## (2×1) Ge(100) with H on every dimer atom, one each, plus 1.6 adsorbed HCl per nm², removal of one surface atom as GeCl2(g), 1.28 nm² slab cell
r2SCAN+rVV10 results
remark: not checked against measurements; a rebuilt layer, which a real surface needn't reach; an upper bound
removal energy of the most easily removed site found, with surface species providing any ligands: 3.64 eV

## initially unpassivated silicon (111), 2×2 adatom model with rest atoms, after adsorbing 10.4 chlorine atoms per nm², removal of one surface atom as SiCl2(g), 1.53 nm² slab cell
r2SCAN+rVV10 results
remark: not checked against measurements; a rebuilt layer, which a real surface needn't reach; an upper bound
removal energy of the most easily removed site found, with surface species providing any ligands: 1.82 eV

## initially bare 4H-SiC(11-20), after adsorbing 1.9 I per nm², removal of one surface atom as SiI(g), 1.07 nm² cell
rev-vdW-DF2//r2SCAN+rVV10 results
remark: not checked against measurements; an upper bound
removal energy of the most easily removed site found, with surface species providing any ligands: 8.29 eV

## tetragonal SrTiO₃(001) with a SrO top layer, originally bare, after O-to-Cl substitution of 5.0 O per nm² at 2 Cl per replaced O, removal of one surface atom as SrCl2(g), 1.21 nm² slab cell
HSE06//r2SCAN+rVV10 results
remark: not checked against measurements; a rebuilt layer, which a real surface needn't reach; an upper bound
removal energy of the most easily removed site found, with surface species providing any ligands: 2.54 eV

## (100)-(2×1) Si₀.₅Ge₀.₅ with a single H on each dimer atom, having adsorbed 3.3 HCl per nm², removal of one surface atom as GeH2(g), 1.23 nm² slab cell
rev-vdW-DF2//r2SCAN+rVV10 results
remark: not checked against measurements; a rebuilt layer, which a real surface needn't reach; an upper bound; one random arrangement of the alloy
removal energy of the most easily removed site found, with surface species providing any ligands: 2.61 eV

## initially bare ZrN(100), after replacing 4.8 N per nm² by 3 F each, removal of one surface atom as ZrF4(g), 0.84 nm² slab cell
rev-vdW-DF2//r2SCAN+rVV10 results
remark: not checked against measurements; a rebuilt layer, which a real surface needn't reach; an upper bound
removal energy of the most easily removed site found, with surface species providing any ligands: 2.45 eV